crystal	symmetry	system	functional	result
Ga4O9Sr3	P-1, no. 2	-	DD-r2SCANH with spin-orbit coupling	excess of the least direct gap over the band gap by DD-r2SCANH 0.05 eV
Hg2Mg7	P-3m1, no. 164	-	r²SCAN	energy of formation -0.11 eV/atom
Ge7SnTe8	R3m, no. 160	Co interstitial defect (Co_i)	the study of a defect (r2SCAN+rVV10, against HSE06's band edges)	defect's formation energy in mid-gap, under the growth that favours it 1.64 eV; interstitial's formation energy in mid-gap, from its element 1.18 eV
GaNTa2	P6_3/mmc, no. 194	B as a dilute alloying solute	r²SCAN	heat of solution of B on N's site -1.33 eV; heat of solution of B on N's site at saturation 0.10 eV; change of volume by one atom of B on N's site 3.7 Å³